First-principles data

Compound	Symmetry	System	Method	Remark	Result
PdPt2Sb2	R-3m	+2% uniaxial strain along [1-100]	GGA-PBEsol	without LO-TO splitting	top optical phonon 189 cm-1
AuAg4	Immm	-	optB88-vdW	-	volume 17.7 Å³/atom
rhombohedral Al₂InN₄Sc	R3m	biaxial ε∥ = +0.5%, (0001) plane	r²SCAN	-	energy relative to the unstrained cell 0.786 meV/atom; mean in-plane stress, positive in tension 2.759 GPa
InYScAl	F-43m	-	LDA	-	bulk modulus 77 GPa